Calculated properties

[HSE] wurtzite GaN [P63mc], S on N's site next to a vacancy of Ga, charge +1, spin 3/2, about C3v symmetry, nucleus: Ga with 3 N at 1.92 to 1.93 Å and 1 S at 2.29 Å, 3.32 Å from the atom with the most spin, mean of 3 alike (remark: the ground state is unsure; the isotropic part lacks core polarization): isotropic hyperfine parameter a(⁶⁹Ga) = 0.11 MHz, axial hyperfine coupling constant b of ⁶⁹Ga (with A∥ = a + 2b) = 0.96 MHz